DFT results

Si(OH)3-OSi(OH)3 + HF2⁻ + NH4⁺ reaction (aqueous, Si-O cleavage, SiO2 cluster model), 3 additional explicit water molecules, 1 M preassociated etchant, associative pathway; ωB97M-V/SMD//B3LYP-D4 (remark: this method missed its lab check; the change with temperature is unreliable); Gibbs free energy of activation ΔG‡ at 80 °C for the greatest climb from the reactants or any previously reached minimum: 47.9 kJ/mol; lg(k/s⁻¹) per bond from Eyring theory at 80 °C and c(preassociated etchant) = 1 mol/L: 5.8
amorphous In-Ga-Zn oxide (In:Ga:Zn = 2:2:1), O atom (bonded to 1 In and 2 Ga at 1.86 to 2.24 Å), defect-free, quenched sample 2; r2SCAN meta-GGA (remark: such values missed their lab check; a learned potential made the glass); ¹⁷O NMR quadrupolar coupling parameter C_Q: -3.21 MHz; η (EFG): 0.71